Pt2Ni3 (I4/mmm), (110) surface, 7.6 Å film / hybrid DFT (HSE06) (remark: doubtful: the cells may be in different spin or electronic states, so their differences needn't come from the stated change) / density of states within about 0.2 eV of the Fermi level 0.308 states/eV per atom / spin polarisation near the Fermi level -8.53 % / largest spin moment on one atom 1.339 μB
monoclinic BaGa2GeIn (C2), (100) slab, 9.7 Å slab / DFT-LDA (remark: doubtful) / density of states within about 0.2 eV of the Fermi level 0.375 states/eV per atom